Calculated properties

transition-state theory on rev-vdW-DF2//r²SCAN+rVV10 predicts that the reaction [CHO2]* + Ru(tmm)(CO)3 → [CHO2]Ru(tmm)(CO)2* + CO (Ru(tmm)(CO)3 = tricarbonyl(trimethylenemethane)ruthenium) at a full inhibitor layer of HCOOH (bound by HCOOH → CHO2* + ½ H2; 5.6 per nm²) on clean (100) surface of TiN (1.78 nm² periodic slab, gas held at 10 Pa) (remark: not checked against measurements; from a constrained structure, not a true saddle; with estimated vibrations) has a Arrhenius activation energy of the reaction from the adsorbed state (250 °C) of 2.38 eV, a log10 of the rate constant of the reaction from the adsorbed state in s⁻¹ (250 °C) of -9.8, a log10 of the reverse rate constant in s⁻¹ (250 °C) of 8.5 and a log10 of the reaction probability per collision (250 °C) of -24.0.

ωB97X-D3(BJ) gives the pre-reaction complex of the gas-phase insertion WCl5 + SiF2 → W(SiClF2)Cl4 (in the doublet electronic state) an entropy at 298 K and 1 bar relative to the separated reactants of -160.1 J/(mol K), a W-F distance (additional bond between the two reactants) of 2.18 Å, a W-F Mayer bond order (additional bond between the two reactants) of 0.30, a total Hirshfeld charge on the first reactant's atoms of 0.06 e and a net spin population on the first reactant's atoms of 0.97.

scalar-relativistic r²SCAN gives an isolated pair of neutral V and Cs atoms (lowest electronic state found, positive if the Cs end is positive) a dipole moment (0.7 Å apart) of -4.30 D, a dipole moment (0.8 Å apart) of -1.46 D, a dipole moment (0.9 Å apart) of 0.83 D, a dipole moment (1 Å apart) of 1.23 D, a dipole moment (1.1 Å apart) of 1.55 D and a dipole moment (1.2 Å apart) of 0.30 D.

PBEsol predicts that interstitial Al in monoclinic ZrO2 in P21/c (in the lowest form on its migration path) (remark: not checked against measurements) has a lowest principal value of the elastic dipole (positive if it expands the crystal) (charge +3, Fermi level at the valence band top) of -3.8 eV, a middle principal value of the elastic dipole (positive if it expands the crystal) (charge +3, Fermi level at the valence band top) of 7.4 eV and a highest principal value of the elastic dipole (positive if it expands the crystal) (charge +3, Fermi level at the valence band top) of 17.7 eV.